DFT results

| Crystal | Space group | System | Theory | Remark | Result |
|---|---|---|---|---|---|
| ordered Ba$_{0.5}$Sr$_{0.5}$HfO$_3$ | No. 123 | +2.4% [110] uniaxial strain | GLLB-SC | - | electron effective mass 0.57 m_e |
| Si$_3$CO$_8$ | No. 5 | under biaxial strain of +0.75% in the (001) plane | PBEsol | - | average volume per atom 11.9 Å³/atom |
| AgCrTe2 | R3m | +1% biaxial strain in the (0001) plane | revPBE+U | - | calculated electronic band gap 0.00 eV |
| Se | No. 51 | (100) in-plane biaxial strain of +2.4%, no out-of-plane cell relaxation | PBEsol | doubtful | ⟨v$_F$⟩ 10.90 10⁵ m/s |